DFT results

formula	space group	case	functional	remark	result
GeSi2	Cm, No. 8	+1.6% uniaxial strain along [010]	GGA-PBEsol	doubtful: the gap is so narrow that the bands may be inverted	hole mass (harmonic mean over directions) 0.236 m_e
Zr4Nb2C3N3	P-3m1	-	PET-OMat-S (machine-learned potential)	-	bulk modulus 246 GPa